Computed values

## hexagonal BN, N-on-B antisite defect complexed with a Mg atom occupying a B lattice site, at the measured lattice, charge +2, spin 1/2, about C1 symmetry, nucleus: B with 3 N at 1.43 to 1.44 Å, 1.43 Å from the atom with the most spin
HSE06 results
remark: in a test radical the isotropic part was over 25% off the all-electron value
principal ¹¹B hyperfine coupling constant of smallest magnitude: -11.6 MHz
principal ¹¹B hyperfine coupling constant with the second-largest absolute value: -21.8 MHz
principal ¹¹B hyperfine coupling constant with the largest absolute value: -25.2 MHz
core spin-polarisation contribution to the ¹¹B Fermi contact term: 1.34 MHz